Computed values

DFT-r2SCAN predicts that titanium in place of an niobium atom in amorphous Ni60Nb40 (mean over sites) (remark: this method missed its lab check; a learned potential made the glass; only 2 sites gave a value; sites were chosen for an easy hop of the host's atom) has an excess activation energy of vacancy-mediated hopping over Nb's own (hop barrier difference less vacancy binding) of -0.25 eV.